Simulation summary

At the r2SCAN on r2SCAN+rVV10 geometries level, an F atom (in F5W; bonded to W, and to Hf of the surface; F-W 1.93 Å, F-surface Hf 2.39 Å) of reacted WF6 (split into F5OW (with O from the slab, on Hf) and F (on Hf)) on clean m-HfO2(001) (θ = 0.95 nm⁻²) (remark: the surface is metastable, as it has a lower form; other products may be lower) shows a Bader charge of F (ground state) of -0.69 e, a Bader charge of F (with the core hole, counting its charge) of 0.00 e and an adsorbate's gain of Bader electrons with the core hole (which overstates the charge transfer) of 0.23.